We ran r2SCAN+rVV10 on Ba2CaCl6 in Immm and found that its volume is 29.7 Å3/atom.